Calculated properties

Q: What does PBEsol ΔSCF on r2SCAN geometries give for the V(O)–V(Mg) pair in rock-salt magnesium monoxide (charge 0, atom: Mg with 6 O at 1.98 to 2.12 Å, 4.2 Å from the defect) (remark: such values missed their lab check, which had only other elements; the frozen core may make Mg's shifts 10 to 20% too large)?
A: The core-level Mg 2p binding-energy shift (relative to the perfect crystal) is -0.43 eV.